GFN1-xTB (tight binding) run on ordered Si₀.₁Ge₀.₉ in I4̄m2 (remark: without LO-TO splitting) finished: top zone-centre optical mode = 309 1/cm
PBEsol run on ceria (ceric oxide), (111) in-plane biaxial strain of +1.5%, no out-of-plane cell relaxation finished: energy difference ΔE with respect to the unstrained lattice = 6.705 meV per atom, mean in-plane stress (negative in compression) = 5.834 GPa
PBEsol run on Cu₂HgSnS₂Se₂ in Fmm2 finished: Voigt–Reuss–Hill shear modulus = 22.48 GPa, E_VRH = 60.75 GPa, VRH Poisson's ratio = 0.351, longitudinal sound velocity v_l (polycrystalline) = 3.981 km s⁻¹, transverse wave speed c_T in a polycrystalline solid = 1.906 km s⁻¹, θ_D from the mean sound velocity = 226.3 K
r²SCAN run on C40 VSi2 in P6422 finished: lowest zone-centre optic mode frequency (negative when imaginary) = 158.5 1/cm